Computed values

formula  symmetry  case  theory  remark  hole conductivity effective mass (directional harmonic mean) [m_e]
FrAgSnCl2F4  C2  -  r²SCAN+SOC  doubtful  6.741
Li4CaP2  C2/m, no. 12  -  r2SCAN  -  0.443
Ta2AlLuO8  P2, no. 3  -  OFR2  -  1.636
FeOCl-type zirconium chloronitride  -  nanosheet, 1 ML  TM  -  0.470
TcRb2CsO4  I-42m, no. 121  -  SG4  doubtful  4.260
PtAl2In6O8  Fm-3m, no. 225  -  mBJ  -  1.716
IrAsTe  Pca21, no. 29  -  r²SCAN+D3(BJ)  -  0.341
Ga2Al3As3Sb2  Imm2  -  MS-B86bl  -  0.178